Calculations on Ga₂MgN₈P₂Zn₃ (P1) with PBEsol yield a mean electron effective mass of 0.30 m_e.
Calculations on Ag₂SrTe₂ (C2/c) with optPBE-vdW yield a mean electron effective mass of 0.18 m_e.
Calculations on Al₅As₃Sb₂ (R3m) with r2SCAN-L yield a mean electron effective mass of 0.13 m_e.
Calculations on CdSrCa3O5 (Cm) with PBEsol yield a mean electron effective mass of 0.40 m_e.
Calculations on As₂SiSr (I4̄2d) with N12-SX yield a mean electron effective mass of 0.38 m_e.
Calculations on a freestanding sheet of AlSiTe (R3̄m) (2-layer slab) with LDA+SOC yield a mean electron effective mass of 0.98 m_e.
Calculations on GaI₄Y (C2/m) with LDA (remark: doubtful) yield a mean electron effective mass of 0.83 m_e.
With PBEsol, we obtain for RbBrF6 (R-3m) (remark: doubtful) a mean electron effective mass of 2.85 m_e.
Calculations on BCrO₄ (I4̄) with MS1 yield a mean electron effective mass of 4.93 m_e.
With r2SCAN+D3(BJ), we obtain for Hf₂Pt₂S₃Se₅ (Cm) (remark: doubtful) a mean electron effective mass of 0.36 m_e.
With HSE06, we obtain for CsKSSe (P3m1) a mean electron effective mass of 0.43 m_e.
With r2SCAN, we obtain for HgO₁₄V₄Zn₃ (C2) a mean electron effective mass of 1.87 m_e.
With mBEEF, we obtain for BaF₁₂Sn₂Sr (R3̄m) a mean electron effective mass of 0.66 m_e.
Calculations on In₆O₈TaV (Pmm2) with MS1 (remark: doubtful) yield a mean electron effective mass of 0.50 m_e.
With PBEsol, we obtain for In₅O₉Y (Cm) a mean electron effective mass of 0.20 m_e.
Calculations on AgSSeY (P2₁) with optPBE-vdW yield a mean electron effective mass of 0.34 m_e.